{"compound": "HfZrO4", "space_group": "Pc", "system": "complex of a scandium-for-hafnium substitution and a silicon-for-hafnium substitution (Sc(Hf)–Si(Hf)), polar orthorhombic phase, Hf and Zr in alternate (001) planes, charge 0, spin 1/2, about C1 symmetry, nucleus: Sc with 7 O at 2.04 to 2.80 Å, part of the defect, 2.8 Å from the atom with the most spin", "method": "PBEsol on HSE06 geometries", "remark": "transition-metal guests' couplings missed their lab check; a lower, rearranged state exists", "isotropic ⁴⁵Sc hyperfine coupling constant A_iso [MHz]": -2.80, "(A_∥ − a_iso)/2 for the ⁴⁵Sc nucleus [MHz]": 0.61}